Q: What does r²SCAN+rVV10 give for Sc2CuSe4 (space group Fd-3m, #227)?
A: The Se-p fraction of N(E_F) is 66 %.

Q: What does r2SCAN give for RhGe2Se6 (space group P-31m)?
A: The Se-p fraction of N(E_F) is 82 %.

Task: estimate the r2SCAN result for Na5Mg3Mn2Se10 (space group C2/m).
Answer: Se-p fraction of N(E_F) 96 %

Q: What does r²SCAN+rVV10 give for SnPt4CoSe12 (space group C2/m, #12)?
A: The Se-p fraction of N(E_F) is 82 %.

Q: What does r2SCAN give for Pt3PbSe5 (space group P31m, #157)?
A: The Se-p fraction of N(E_F) is 62 %.

Q: What does r²SCAN+rVV10 give for NiNaSe2 (space group R-3m, #166)?
A: The Se-p fraction of N(E_F) is 71 %.